Simulation summary

Au_Ag (site 2 of 2) in hexagonal Ag₆BiMg in #187 (site fraction 1/18) was studied in DFT-r2SCAN, where its a-axis lattice constant equals 6.081 angstrom, its lattice constant c equals 4.773 angstrom, its avg. dopant–NN distance (12 neighbors) equals 3.001 angstrom and its volumetric strain based on volume per atom equals 0.024 %. Cu_Fe in tetragonal Fe₂Hf₂Zn in #127 (site fraction 1/12) was studied in DFT-PBEsol, where its a-axis lattice constant equals 6.371 angstrom, its lattice constant c equals 3.748 angstrom, its average nearest-neighbor distance at the doped site equals 2.349 angstrom and its volumetric strain based on volume per atom equals 0.405 %.